Formula & Symmetry & Functional & Remark & Alloy formation enthalpy from the P21/m parent compounds GeSi2N4 and ZrSi2N4 [meV atom⁻¹] \\
\hline
ZrGeSi4N8 & Pm, no. 6 & r2SCAN & doubtful: it includes the strain energy of another functional's geometry & 40.69 \\